Q: What does r2SCAN molecular dynamics give for one impact of a neutral 50 eV Ar atom on half-monolayer O on Mo(110), (2×1) structure with O in threefold-coordinated hollow sites (75° off-normal incidence, trajectory 1.74 Å from O sitting 1.1 Å above the top and 1.92 Å from O sitting 1.1 Å above the top, 0 K substrate, depths referenced to the uppermost host atom, positive downward, negative above it) (remark: one trajectory, not a mean)?
A: The depth of the projectile (at 26 fs) is -3.16 Å, the depth of the projectile (at 30.2 fs) is -3.01 Å, the depth of the projectile (at 55.9 fs) is -2.40 Å, the depth of the projectile (at 75.1 fs) is -2.41 Å, the depth of the projectile (at 97 fs) is -3.29 Å and the depth of the projectile (at 125.5 fs) is -4.60 Å.

Q: What does r2SCAN+rVV10 on rev-vdW-DF2 geometries give for an ordered monolayer of the carboxylic acid C5H10O2 (R-COOH → RCOO* + H*, R = butyl, H* on a surface anion) on clean hexagonal La2O3(0001) slab (coverage 3.74 molecules nm⁻², 2 per surface cell) (remark: not checked against measurements; includes a rearrangement of the surface)?
A: The reaction energy per molecule (from the uncoated surface and the gas, negative if favourable) is -2.42 eV.

Task: estimate the harmonic transition-state theory on RPBE//rev-vdW-DF2 result for the reaction Ru(acac)3* → Ru(CH3C(O)CHC(CH2)O)(acac)2* + H* on Ru(0001) precovered with 5.0 CH3 per nm² (1.59 nm² cell, acac: acetylacetonate) (remark: any barrier to entering the layer is left out; may be too fast, as any rise to the separated fragments isn't counted).
Answer: log10 of the reaction probability per collision from the gas (300 °C, if the layer doesn't block it) -40.3

Q: What does r2SCAN with a full core hole give for an O atom (neighbours Ga at 1.91 Å (which has 5 O), In at 2.10 Å (6 O), In at 2.18 Å (6 O), In at 2.20 Å (6 O)) in a-InGaZnO (In:Ga:Zn = 3:2:1) (non-defective cell, melt-quench realization 5, spectrum broadened by 1 eV, photon energies calibrated using the experimental ZnO peak) (remark: not checked against measurements; a learned potential made the glass)?
A: The peak cross-section of the O K-edge absorption (1st of 3 peaks) is 1.11 Mb, the peak cross-section of the O K-edge absorption (2nd of 3 peaks) is 0.89 Mb and the peak cross-section of the O K-edge absorption (3rd of 3 peaks) is 0.71 Mb.

Q: What does transition-state theory on r2SCAN+rVV10 give for a single Au atom adsorbed on monolayer 1T-SnS2 (remark: this method missed its lab check on barriers; may depend on the cell and k-mesh)?
A: The rate per path of hopping in the easiest direction (25 °C) is 120 s⁻¹, the rate per path of hopping in the easiest direction (100 °C) is 17000 s⁻¹, the rate per path of hopping in the easiest direction (250 °C) is 4.8e+06 s⁻¹ and the rate per path of hopping in the easiest direction (400 °C) is 1.1e+08 s⁻¹.

Task: estimate the LAK on r2SCAN geometries result for heavily zinc-doped SiGe (F-43m, 1.5×10²¹ dopant atoms/cm³ on 6.25% of the silicon sites) (neutral dopants arranged periodically in an ordered alloy, fixed undoped r2SCAN cell, without spin-orbit interaction) (remark: not checked against measurements).
Answer: shift of the valence band edge on doping (aligned at the host's cores) 0.442 eV, spectral weight kept by the valence band edge 80 %, share of the valence band edge on Zn 8.5 %, shift of the conduction band edge on doping (aligned at the host's cores) 0.169 eV, spectral weight kept by the conduction band edge 97 % and share of the conduction band edge on Zn 1.8 %

Q: What does r2SCAN with HSE06 band edges give for interstitial Li in GaAl7N8 [Cm] (an ordered alloy) (remark: a lower state may be missing)?
A: The highest stable charge is 1 e and the lowest stable charge is 0.00 e.

Q: What does r2SCAN+rVV10 give for a short-circuited capacitor of tetragonal P4mm PbZr0.5Ti0.5O3(001) with TiN(001) electrodes (16 cation planes thick, ending in (Zr,Ti)O2 below and PbO above, ordered alloy, rock-salt TiN strained to fit the film, abrupt single-domain model) (remark: not checked against measurements; the electrode is strained by up to 5.5%; sensitive to spin; carriers spilled into the film in r2SCAN+rVV10, so barriers and fields reflect a pinned band edge, not the interface; electrons in the film probably pin an interface's barrier; such voltages were far off in lab checks, mostly with the wrong sign)?
A: The built-in voltage (top electron barrier minus bottom, at zero displacement field) is 0.19 V.

Q: What does HSE06 on r2SCAN geometries give for an H atom (neighbours Ga at 1.66 Å (which has 4 O), In at 2.17 Å (4 O); nearest O at 2.38 and 2.51 Å) at an O vacancy with one H 2.2 Å away (charge 0; as H on metal; the missing O was bonded to 2 Ga and 1 Zn; the metals nearest to the vacant site are Ga at 1.9 Å, Zn at 2.5 Å, Ga at 2.7 Å, Zn at 3.1 Å and Zn at 3.2 Å) in a-InGaZnO (In:Ga:Zn = 1:1:2) (remark: a learned potential made the glass; this form is never the stable one in HSE06)?
A: The net s spin on the atom (in its PAW sphere) is 0.003 electrons.

Task: estimate the r2SCAN+rVV10 result for the etch step (*N)(*O)2Si(NH2) + HF(g) → (*N)(*O)SiF(NH2) + *OH (HF breaking the Si-O back bond) on non-crystalline Si2N2O with functional groups at areal densities of 1.7 nm⁻² (NH2), 3.4 nm⁻² (OH) and 3.4 nm⁻² (NH) (site: Si, initial bonds: O 1.63 Å, O 1.64 Å, N 1.71 Å, N 1.72 Å, bond broken: 1.63 Å, cell area: 1.18 nm²) (remark: one patch of a glass that a learned potential made; one site of one small amorphous model; the surface is metastable, as it has a lower form).
Answer: zero-point correction to the activation barrier (from the adsorbed state) -0.04 eV, zero-point correction to the transition-state energy (relative to the separated reactants) 0.05 eV and zero-point correction to the adsorption energy before reaction 0.09 eV

Task: estimate the rev-vdW-DF2//r2SCAN+rVV10 result for the reaction HF(g) → HF(surface, split or whole) on GaN(0001), with three F for every four top Ga atoms, after adsorbing 1.9 HF per nm² (1.05 nm² cell) (remark: not checked against measurements; a rebuilt layer, which a real surface needn't reach; the polar slab has an unscreened field).
Answer: mean reaction energy (from zero up to this coverage) -1.41 eV and mean reaction energy (from 1.0 per nm² up to this coverage) -1.77 eV

Q: What does harmonic transition-state theory on RPBE//rev-vdW-DF2 give for the reaction CH3CH2OH* → CH2CH2OH* + H* on Rh(111) precovered with 1.9 (Cp) per nm² (1.57 nm² cell) (remark: the reactant is unbound in this method, so this means little)?
A: The log10 of the forward rate constant in s⁻¹ (200 °C) is 2.6, the log10 of the forward rate constant in s⁻¹ (300 °C) is 4.3 and the log10 of the forward rate constant in s⁻¹ (400 °C) is 5.5.

Q: What does r2SCAN meta-GGA give for a substitutional Al dopant paired with interstitial F in Ge (trigonal C_3v center with net charge -2, cell parameters taken from experiment)?
A: The bond length Al-F (at the defect, 64-site cell, one k-point) is 1.788 Å and the net spin moment is 0 μB.

Task: estimate the rev-vdW-DF2 result for solid Al2(C5H10N)2(Me)4 (C5H10N has SMILES [NH-]C1CCCC1) (molecular crystal, space group P41212, 4 formula units per primitive cell) (remark: this method missed its lab check on differences between like compounds; melting and decomposition are ignored; this method overstates metal-organics' vapor pressures, on average over tenfold; this functional's sublimation energies depend on the pseudopotentials).
Answer: log10 of the vapor pressure in Pa (25 °C) -3.8, log10 of the vapor pressure in Pa (100 °C) 0.5, log10 of the vapor pressure in Pa (150 °C) 2.6, log10 of the vapor pressure in Pa (200 °C) 4.1 and sublimation temperature at a vapor pressure of 1 Torr 411 K

Q: What does r2SCAN ΔSCF on r2SCAN+rVV10 geometries give for a surface Hf atom (bonded to 5 O and H, and to C of the adsorbate; 0.8 Å below the adsorbate-free surface's top heavy atom) beside intact adsorbed ZnEt2 on clean m-HfO2(001) (θ = 0.95 nm⁻²) (remark: its lab check passed, but had no case like this; the surface is metastable, as it has a lower form; its calibration, in a metal, may not carry over; less sure for a transition metal in a compound)?
A: The core-level Hf 4f7/2 binding energy (from the vacuum level of the adsorbate-free surface, calibrated to one measured line) is 22.36 eV.

Task: estimate the r2SCAN on r2SCAN+rVV10 geometries result for an O atom (in F4HO2W; bonded to O and W) of the adsorbed product of the step O-WF5* + H2O2 → O-WF4(OOH)* + HF (earlier: WF6 binds at O-H and loses F as HF) on α-cristobalite SiO2(101) with 4.9 single silanols per nm² (coverage 0.61 per nm²) (remark: the product may have lower forms; less sure, as electrons probably drifted into a level that the hole pulls down).
Answer: Bader charge of O (with the core hole, counting its charge) -0.33 e and adsorbate's gain of Bader electrons with the core hole (which overstates the charge transfer) 0.19

Q: What does HSE06 hybrid DFT give for Se on Si's site near the interface of pseudomorphic Si0.75Ge0.25 on Si(001) (d = 2.1 Å from interface 1 into Si0.75Ge0.25, NN: 4 Si) (remark: one site in one model; this method missed its lab check)?
A: The transition level above valence band of Si (+1/0) is 0.91 eV and the transition level below conduction band of Si (+1/0) is 0.22 eV.

Q: What does r2SCAN ΔSCF give for a Ga atom (with a share of the trapped electrons; neighbours O at 1.88, 1.94 and 1.94 Å; nearest metal Ga at 2.41 Å; 3.41 Å from the defect) at interstitial H (charge -1; as a hydroxyl; nearest metals Ga at 2.4 Å, Ga at 2.5 Å, Ga at 2.7 Å, Ga at 3.3 Å and Ga at 3.3 Å) in a-Ga2O3 (remark: not checked against measurements; a learned potential made the glass; metals trap two of the electrons; includes a lasting rearrangement of the glass; without the cell's charged background, about 0.2 eV higher per unit of positive charge)?
A: The core-level Ga 2p binding-energy shift (relative to its element's mean in the defect-free film) is -0.73 eV.

Q: What does PBEsol on HSE06 geometries give for a B substitutional on Si paired with a Ti substitutional on Hf in hafnon (HfSiO4) (charge 0, spin 1/2, about Cs symmetry, nucleus: Si with 4 O at 1.61 to 1.63 Å, 3.87 Å from the atom with the most spin) (remark: a lower, rearranged state exists)?
A: The net spin on the atom (in its Voronoi cell) is 0.000 electrons.

Task: estimate the RPBE//rev-vdW-DF2 result for the reaction SiH3Cl* → SiH3* + Cl* on Ni/Si-terminated NiSi(111) precovered with 8.6 CO per nm² (1.16 nm² cell) (remark: the barrier may be too high, as the path starts above the reactants' lowest state; the surface itself rearranges; the layer rearranges into a higher form than its reference, and a lower one may exist; the clean surface was searched harder than the layer).
Answer: energy of the transition state less that on the clean surface, both relative to the gas 1.96 eV

Q: What does HSE06 on r2SCAN geometries give for an O atom (bonded to 2 In and 1 Zn at 1.93 to 2.23 Å) in a-InZnO (In:Zn = 2:1) (undefected host, quenched structure no. 5) (remark: such values missed their lab check; a learned potential made the glass)?
A: The quadrupole coupling C_Q of ¹⁷O is 5.34 MHz.

Task: estimate the ωB97M-V/SMD//B3LYP-D4 result for transition state 3 for the F⁻-mediated scission of the Si–N bond in SiF3–N(CH3)SiH3 (model cluster for SiCN) in water (3 further explicit waters, etchant at 1 mol/L, associative path; at this point: 2 H transfers).
Answer: Si-N Wiberg bond order (bond to the leaving group) 0.51, intrinsic atomic orbital charge on the central Si 1.94 e and intrinsic atomic orbital charge on the leaving N -0.91 e

Task: estimate the ωB97X-D3(BJ) result for the gas-phase reaction SiF(OCH3)3 + HF → SiF2(OCH3)2 + CH3OH.
Answer: Si-F distance (new bond in the first product) 1.58 Å, Si-F Mayer bond order (new bond in the first product) 1.16, Hirshfeld charge on the Si in the first product 0.60 e, H-O distance (new bond in the second product) 0.96 Å and H-O Mayer bond order (new bond in the second product) 0.98

Q: What does PBEsol on r2SCAN geometries give for vacancy-mediated Fe diffusion in AlRh [Pm-3m, cubic] (substitutional on the Rh site, paired with V_Rh) (remark: not checked against measurements; an upper bound; activation energies built on it missed their lab check)?
A: The migration barrier (in all three dimensions) is 3.91 eV and the top of the highest hop in which the guest moves (above the lowest guest-vacancy pair) is 3.75 eV.